Simulation summary

Calculations on Y on Hf's site next to interstitial H in monoclinic HfO2 (P21/c) (charge +1, spin 1/2, about C1 symmetry, nucleus: O with 3 Hf at 2.05 to 2.14 Å, 2.68 Å from the atom with the most spin) with PBEsol on HSE06 geometries yield an a_iso(¹⁷O) of -2.40 MHz, an anisotropic ¹⁷O hyperfine coupling constant b (A∥ = a + 2b) of -9.35 MHz, a nuclear quadrupole coupling constant of ¹⁷O of -0.08 MHz and a N↑ − N↓ in the atom's Voronoi cell of 0.059 electrons. Calculations on the complex formed by a F substitutional on O and the H interstitial in theta-aluminium oxide (charge +1, spin 1/2, on the O site with 3 Al at a mean 1.83 Å, about C1 symmetry, nucleus: O with 1 H at 1.44 Å and 3 Al at 1.79 to 1.94 Å, 1.44 Å from the atom with the most spin) with hybrid DFT (HSE06) (remark: this charge is never the stable one) yield an a_iso(¹⁷O) of -163 MHz, an anisotropic ¹⁷O hyperfine coupling constant b (A∥ = a + 2b) of -36.5 MHz, a nuclear quadrupole coupling constant of ¹⁷O of 1.07 MHz, an EFG asymmetry (Vxx − Vyy)/Vzz of 0.80, a N↑ − N↓ in the atom's Voronoi cell of 0.222 electrons and a PAW-sphere s spin population of the atom of 0.019 electrons.